First-principles data

| Crystal | Space group | Functional | Result |
|---|---|---|---|
| Ti6IrPd | I4/mmm | r2SCAN | reflectivity at 450 nm 49 %; reflectivity at 550 nm 52 %; reflectivity at 633 nm 58 %; reflectivity at 650 nm 59 % |
| Ir1 Mg6 Pd2 | P-3m1, no. 164 | r2SCAN | mean Mg Bader volume 6.7 Å3; mean Ir Bader volume 33.5 Å3; mean Pd Bader volume 40.2 Å3 |